First-principles data

revTPSS predicts that LaRu2P2 (I4/mmm) (remark: doubtful: it includes the strain energy of another functional's geometry) has a formation energy of -1.05 eV per atom.
RPBE predicts that AuBiIn (F-43m) has a formation energy of -0.08 eV per atom.
DFT (PBEsol) gives ZrVTi2Si4 (Cmmm) a formation energy of -0.55 eV per atom.
DFT (PBE) gives Ag3Br2I (I4/mmm) (remark: doubtful: it includes the strain energy of another functional's geometry) a formation energy of -0.33 eV per atom.
r2SCAN meta-GGA predicts that Ti3VO8 (Cm) (remark: doubtful: it includes the strain energy of another functional's geometry) has a formation energy of -3.13 eV per atom.
DFT (PBEsol) predicts that AuIn2Sb2 (C2/c) has a formation energy of -0.08 eV per atom.
r2SCAN+rVV10 gives Ta6ZrC7 (Immm) a formation energy of -0.81 eV per atom.
rev-vdW-DF2 predicts that Sc4Se3Te3 (P2/m) has a formation energy of -1.45 eV per atom.
DFT (PBE) predicts that ScAlO3 (Cm) has a formation energy of -3.15 eV per atom.
AM05 predicts that VCrB7C (Pm) has a formation energy of -0.25 eV per atom.
SCAN gives Bi2Te (P4/nmm) (remark: doubtful: it includes the strain energy of another functional's geometry) a formation energy of 0.19 eV per atom.
PET-OMat-S (machine-learned potential) predicts that CaIn2Si2 (P4mm) has a formation energy of 0.06 eV per atom.
r2SCAN meta-GGA gives Al2GeO4F2 (Pnma) a formation energy of -3.04 eV per atom.
PET-OMAD-S+D3(BJ) (machine-learned potential) gives ordered Mg0.5Cd0.5Se0.25Te0.75 (C2) a formation energy of -0.58 eV per atom.
PET-OMat-S (machine-learned potential) predicts that PdCu7In4 (P-3m1) has a formation energy of -0.02 eV per atom.
MACE-MPA-0 (machine-learned potential) predicts that PdPt5GeSi5 (Pmm2) has a formation energy of -0.54 eV per atom.
DFT (PBE) gives Ba2ZrSnO6 (P4/mmm) a formation energy of -2.75 eV per atom.
DFT (PBE) gives KNaP2O6 (R3) a formation energy of -1.87 eV per atom.
SevenNet-0 (machine-learned potential) predicts that NiPd3 (Pm-3m) has a formation energy of 0.02 eV per atom.
r2SCAN meta-GGA gives Y3C2I (P-3m1) a formation energy of -0.91 eV per atom.
DFT (PBEsol) predicts that ordered PbZr0.5Hf0.5O3 (Amm2) (remark: doubtful: it includes the strain energy of another functional's geometry) has a formation energy of -2.54 eV per atom.
r2SCAN meta-GGA gives AlFe2Si (Fm-3m) (remark: doubtful: it includes the strain energy of another functional's geometry) a formation energy of -0.22 eV per atom.
PET-OMat-S (machine-learned potential) gives GeBi2S2Te2 (Imm2) a formation energy of -0.13 eV per atom.
rev-vdW-DF2 predicts that ordered In0.5Ga0.5Se (R3m) has a formation energy of -0.50 eV per atom.